Within HSE06@PBE, the yttrium indium gallium nitride YInGaN3 in #44 is found to have a computed minimum vertical band gap of 1.765 eV.